{"formula": "orthorhombic ZnGeN2", "sg": "Pna21", "case": "carriers: holes", "xc": "HSE06 hybrid DFT", "hole mass in HSE06, in the lightest direction [mₑ]": 0.75, "hole mass in HSE06, in the heaviest direction [mₑ]": 2.17, "assured density-of-states mass of the holes in HSE06 [mₑ]": 1.57, "complexity factor of the holes in HSE06": 1.4, "assured complexity factor of the holes in HSE06": 1.4, "least vertical distance from the holes' band to the next, near its edge, in HSE06 [eV]": 0.02}
{"formula": "rocksalt lanthanum monotelluride(100) surface", "sg": "Fm-3m", "xc": "r2SCAN meta-GGA", "surface energy [J/m2]": 0.42}
{"formula": "Zn2GeS4", "sg": "I-42m", "xc": "r2SCAN meta-GGA", "energy of formation [eV/atom]": -0.73}
{"formula": "Ac2B15(20-25) surface", "sg": "R-3m", "xc": "r2SCAN meta-GGA", "surface energy [J/m2]": 1.87}